{"compound": "aluminum nitride", "system": "Li(Al), net spin 3 μB at charge +1 and 2 μB at charge 0, in a metastable form at charge 0", "method": "HSE", "remark": "the spin is unsure; such values missed their lab check", "PL band width W(0 K) for electron capture by the +1 state [eV]": 0.41}
{"compound": "Ir(111), with a quarter layer of O in fcc hollows (2×2)", "system": "band of the C-C stretch of CH bonded to two C and Ru (the lower in wavenumber of 2 such; 2 modes per cell) at the reacting site after the step RuCp2 → C10H9Ru* + H* (RuCp2 dissociates at a C-H bond of a ring), 1.0 nm² cell", "method": "GGA-PBEsol", "remark": "not checked against measurements; the product may have lower forms", "infrared band strength per cell for out-of-plane polarisation [km/mol]": 0.6}
{"compound": "overall reaction WBr5(g) + (5/2) CH3CH2OH(g) = W(s) + (5/2) CH3CHO(g) + 5 HBr(g)", "method": "ωB97M(2) with measured sublimation enthalpies", "remark": "the same calculation in ωB97M-V missed its lab check", "ΔH_298K for the reaction [eV]": 2.52}
{"compound": "cubic boron arsenide", "space_group": "F-43m, No. 216", "system": "Si(As)–Si(B) center, charge 0, atom: As with 3 B at 2.06 Å and 1 Si at 2.28 Å, 2.3 Å from the defect", "method": "r2SCAN ΔSCF", "remark": "such values missed their lab check; one k-point can split like atoms by about 0.3 eV", "ΔEB(As 3d) relative to the perfect crystal [eV]": 0.12, "initial-state contribution to the As 3d core-level shift relative to the perfect crystal [eV]": 0.15, "core-hole screening component of the arsenic 3d XPS chemical shift vs. the defect-free crystal [eV]": -0.03}